Computed values

compound	case	method	remark	result
a-Ga$_{2}$O$_{3}$	nearest metal to an H on metal at interstitial H (charge -1)	r2SCAN meta-GGA	such values missed their lab check; a learned potential made the glass; some sites aren't minima in HSE06; some sites include a lasting rearrangement of the glass; most sites probably have a lower form	size of the quadrupole coupling C_Q of ⁷¹Ga (mean over 33 sites where that is Ga) 24.6 MHz; size of the quadrupole coupling C_Q of ⁷¹Ga (lowest of 33 sites where that is Ga) 6.5 MHz; size of the quadrupole coupling C_Q of ⁷¹Ga (highest of 33 sites where that is Ga) 46.3 MHz; scatter (1σ) of the size of the quadrupole coupling C_Q of ⁷¹Ga (over 33 sites where that is Ga) 9.5 MHz; size of the quadrupole coupling C_Q of ⁷¹Ga (mean over the 18 sites where it's bonded to 3 O and 1 H) 24.5 MHz; size of the quadrupole coupling C_Q of ⁷¹Ga (mean over the 12 sites where it's bonded to 4 O and 1 H) 25.4 MHz
Si$_{2}$Cl$_{6}$* → 2 SiCl$_{3}$* over Co–Si-terminated CoSi(100) bearing 2.6 CH$_{2}$CHCH$_{2}$ per nm²	surface cell area 1.17 nm²	harmonic transition-state theory on RPBE//rev-vdW-DF2	it may split as it lands; may be too fast, as any rise to the separated fragments isn't counted; the reactant is unbound in this method, so this means little	log10 of the forward rate constant in s⁻¹ (200 °C) -5.0; log10 of the forward rate constant in s⁻¹ (300 °C) -1.9; log10 of the forward rate constant in s⁻¹ (400 °C) 0.4
wurtzite aluminum nitride	C$_{N}$ defect, charge state +5, off-site C (interstitial–vacancy-like), free-carrier scattering neglected, defect concentration 1×10²⁰ cm⁻³, 300 K, RTA	r2SCAN + T-matrix and Boltzmann transport	this method missed its lab check on dopants that give free carriers; the defect's scattering is probably a little low	phonon frequency (below which 50% of the heat is carried) 2.4 THz; phonon mean free path (below which 50% of the heat is carried) 680 nm
a single W adatom at a close-packed step of Ta(110)	-	transition-state theory on PBEsol	the same calculation in r2SCAN+rVV10 missed its lab check on barriers; the prefactor is assumed, and may be tenfold off	rate per path of descending the step by exchange (25 °C) 2e+07 s⁻¹; rate per path of descending the step by exchange (100 °C) 2e+08 s⁻¹; rate per path of descending the step by exchange (250 °C) 2.8e+09 s⁻¹; rate per path of descending the step by exchange (400 °C) 1.2e+10 s⁻¹